First-principles data

Q: What does r2SCAN meta-GGA give for CoFeLaSi2 (I-4m2)?
A: The net moment is 0.0 μB/atom.

Task: estimate the r2SCAN+rVV10 result for La3BiN (P63/mmc).
Answer: net moment 0.1 μB/atom